Simulation summary

Q: What does WC give for the (010) face of Rh<sub>5</sub>Si<sub>3</sub> (Pbam, no. 55) (slab thickness = 15.2 Å)?
A: The calculated band gap is 0.00 eV.

Q: What does DFT-r2SCAN give for Co<sub>2</sub>Cu<sub>8</sub>Ni<sub>3</sub>Pt (C2, no. 5)?
A: The calculated band gap is 0.00 eV.

Task: estimate the DFT-HSE06 result for IrRuRh3Pt2 (Cm).
Answer: calculated band gap 0.00 eV

Q: What does DFT-HSE06 give for Ni5Al (P-62m)?
A: The calculated band gap is 0.00 eV.

Q: What does DFT-HSE06 give for MnV4PtC2 (Immm, orthorhombic)?
A: The calculated band gap is 0.00 eV.

Task: estimate the DFT-HSE06 result for U2N2Te (101) (I4/mmm) (d_slab = 3.7 Å) (remark: doubtful).
Answer: calculated band gap 1.23 eV

Q: What does MS-B86bl give for the (101) face of Ir<sub>8</sub>Pt (I4/mmm, no. 139) (slab thickness = 13.9 Å)?
A: The calculated band gap is 0.00 eV.

Task: estimate the DFT (LDA) result for the (010) face of Al<sub>2</sub>In<sub>2</sub>PSb<sub>3</sub> (Cm, no. 8) (slab thickness = 8.7 Å).
Answer: calculated band gap 0.97 eV

Task: estimate the HISS result for the (10-11) face of In<sub>2</sub>NTi<sub>2</sub> (R-3m, no. 166) (slab thickness = 8.1 Å).
Answer: calculated band gap 0.00 eV

Q: What does DFT-PBEsol give for the (010) face of Pt<sub>2</sub>Se<sub>3</sub>TaTe<sub>3</sub> (Cm, no. 8) (slab thickness = 5.8 Å)?
A: The calculated band gap is 0.00 eV.

Q: What does DFT-PBEsol give for a nanosheet of Ge<sub>3</sub>S<sub>2</sub>Se<sub>4</sub> (remark: doubtful: the result may owe much to the strain of another method's geometry)?
A: The calculated band gap is 0.00 eV.

Task: estimate the DFT-PBEsol result for Co<sub>5</sub>Fe<sub>3</sub>Ni<sub>2</sub> (Cm, no. 8).
Answer: calculated band gap 0.00 eV

Q: What does v2-sregTM give for the (110) surface of YScInAl (F-43m) (10.0 Å film)?
A: The calculated band gap is 0.00 eV.

Q: What does DFT-PBEsol give for the (100) face of ordered Sn<sub>0.5</sub>Ge<sub>3.5</sub>C (I-4m2, no. 119) (slab thickness = 7.4 Å)?
A: The calculated band gap is 0.00 eV.

Q: What does DFT (LDA) give for GaHf<sub>5</sub> (Cmmm, no. 65)?
A: The calculated band gap is 0.00 eV.

Q: What does DFT-HSE06 give for the (001) face of C<sub>3</sub>Mg<sub>2</sub> (Pnnm, no. 58) (slab thickness = 9.3 Å)?
A: The calculated band gap is 1.71 eV.

Task: estimate the PBEsol+DMFT result for the (100) surface of CoPd3 (I4/mmm) (5.7 Å film).
Answer: calculated band gap 0.00 eV

Q: What does HISS+SOC give for the (110) surface of SrPbSe2 (P4/mmm) (15.4 Å film)?
A: The calculated band gap is 0.65 eV.

Q: What does DFT-HSE06 give for AlAsGa<sub>2</sub>STe<sub>2</sub> (Cm, no. 8)?
A: The calculated band gap is 2.11 eV.

Q: What does DFT-PBEsol give for Lu<sub>6</sub>SiZn<sub>5</sub> (Cmmm, no. 65)?
A: The calculated band gap is 0.00 eV.

Q: What does DFT-PBEsol give for KLu<sub>2</sub>OP<sub>2</sub>Rb (I4mm, no. 107)?
A: The calculated band gap is 0.00 eV.

Task: estimate the DFT-HSE06 result for In<sub>2</sub>Mg<sub>6</sub>N (Fm-3m, no. 225).
Answer: calculated band gap 0.00 eV

Q: What does HSE12s give for BC<sub>2</sub>V<sub>6</sub> (R-3, no. 148)?
A: The calculated band gap is 0.00 eV.

Task: estimate the DFT-PBEsol result for the (100) face of BaIrRhSn<sub>2</sub> (I-4m2, no. 119) (slab thickness = 4.4 Å).
Answer: calculated band gap 0.00 eV

Q: What does MS0 give for AlSiP3 (Pnma)?
A: The calculated band gap is 0.86 eV.

Q: What does DFT-PBEsol give for AsCaCu<sub>2</sub>Sb (P3m1, no. 156)?
A: The calculated band gap is 0.00 eV.

Q: What does DFT-HSE06 give for Na3Ca2TaO6 (Fddd)?
A: The calculated band gap is 5.96 eV.

Task: estimate the mBEEF result for the (110) face of Ru<sub>3</sub>V<sub>2</sub>Zr (P4/mmm, no. 123) (slab thickness = 4.2 Å).
Answer: calculated band gap 0.00 eV

Task: estimate the DFT-HSE06 result for the (100) face of BiIrS (Pca2<sub>1</sub>, no. 29) (slab thickness = 9.2 Å).
Answer: calculated band gap 0.42 eV

Task: estimate the DFT (LDA) result for a nanosheet of Au<sub>2</sub>F<sub>8</sub>Sn (P-1, no. 2) (2L).
Answer: calculated band gap 1.40 eV

Q: What does DFT-HSE06 give for CoIn<sub>4</sub>Pd (P4/mmm, no. 123)?
A: The calculated band gap is 0.00 eV.

Task: estimate the GAM result for the (001) face of CdF<sub>6</sub>Zr (Fm-3m, no. 225) (slab thickness = 12.7 Å).
Answer: calculated band gap 5.59 eV